DFT results

[HSEsol] Sc4GeS2 (P21/m): density of states within about 0.4 eV of the Fermi level = 0.464 states/eV per atom
[DFT-r2SCAN] AlZnCo2Ir2Ti2 (P-4m2), neutral Ir antisite on the Ti site (IrTi) (site 2 of 2), 32-atom supercell: density of states within about 0.4 eV of the Fermi level = 0.369 states/eV per atom, spin polarisation near the Fermi level = 28.69 %, net spin moment of the cell = 8.444 μB, largest spin moment on one atom = 1.441 μB
[HSEsol] InCu2Pd3 (C2/m), Sn incorporated on the In sublattice (SnIn), 1/6 substitution: density of states within about 0.4 eV of the Fermi level = 0.225 states/eV per atom
[DFT-HSE06] MoY3C3 (Cmcm), neutral Mo vacancy (VMo), 28-atom supercell: density of states within about 0.4 eV of the Fermi level = 0.243 states/eV per atom